InTlF4 (P21/m, No. 11) by DFT-HSE06 → calculated band gap E_g 4.4 eV
Sr4AgO6 (C2/c, No. 15) by DFT-r2SCAN → net spin moment 0.0 μB per atom
Al4NiCs2Si2 (P-3m1, No. 164) by r²SCAN+rVV10 → cell volume per atom 28 Å³/atom
Os2TaLu (Fm-3m, No. 225), (3 1 1) surface by r²SCAN+rVV10 → specific surface energy 3.2 J m-2